DFT results

According to r2SCAN+rVV10, a loss peak (mostly the O-H stretch of OH bonded to Hf; the higher in wavenumber of 2 such) in the infrared difference spectrum (after less before, reacting groups only, field normal to the surface, 20 cm-1 line width) of the step Hf-O-H* + InMe3 → Hf-O-InMe2* + CH4 (earlier: HfCl4 binds at O-H and loses Cl as HCl, then H2O replaces the grafted group's Cl with OH, releasing HCl (three times)) on alpha-cristobalite SiO2 (101) surface carrying 4.9 × 10¹⁴ single silanols/cm² (computational cell 1.6 nm² in area) (remark: such values missed their lab check in r2SCAN+rVV10; the product may have lower forms) has a harmonic wavenumber of 3928 cm-1.